compound; space group; system; method; remark; result
platinum(IV) sulfide; -; neutral antisite S on the Pt sublattice (S_Pt) in a sheet, biaxial ε_∥ = +2%, cell size 36 atoms, S-rich chemical potentials; SevenNet-0 (machine-learned potential); -; ΔE_f 1.55 eV
InGaMgO4; R3m; neutral Ga vacancy, 28-atom cell, from the pure elements; DFT-PBE; -; ΔE_f 8.56 eV
CdCl2-type nickel diiodide; R-3m; nanosheet, number of layers: 2; LDA (VWN); not the ground state; net spin moment 0.62 μB/atom
HgGeCl6; -; sheet; DFT-PBEsol; -; "unit-cell parameter a 6.408 Å; ⟨d_NN⟩ 2.357 Å; geometric thickness (center to center of the outermost atoms) 2.741 Å; mean Cl NN distance 2.313 Å"
CuAu-ordered Ga0.5Al0.5N; P-4m2; neutral antisite Ga on the Al sublattice (Ga_Al), 32-atom supercell, elemental reference states; AM05; doubtful: it includes the strain energy of another functional's geometry; ΔE_f 1.67 eV
In2Sb2Se3Te3; Cm; -; PBE+D3(BJ); -; mean interlayer distance 9.435 Å
Zn3Hg2MgS6; Cm; -; DFT-PBE; -; "unit-cell parameter a 20.82 Å; cell length b 3.983 Å; cell parameter along the c axis 6.565 Å"
Zr6C2PN; R3; -; DFT-PBE; -; ΔH_f -0.93 eV/atom
3R-MoSSe; R3m; nanosheet, 1 monolayer; PBE+D3(BJ); doubtful; ionization potential (IP) 5.97 eV
CaMgNi4; F-43m; -; DFT-PBE; -; DOS near E_F (about ±0.4 eV) 0.915 states/eV per atom
zirconium orthogermanate; I4_1/a; (001) slab, thickness t = 7.9 Å; HSE06@PBE; -; conduction band minimum below the vacuum level 2.97 eV
MoWS2Se2; P-6m2; neutral Mo monovacancy (V_Mo), 24-atom supercell, elemental reference states; vdW-DF-cx; doubtful: it includes the strain energy of another functional's geometry; ΔE_f 6.76 eV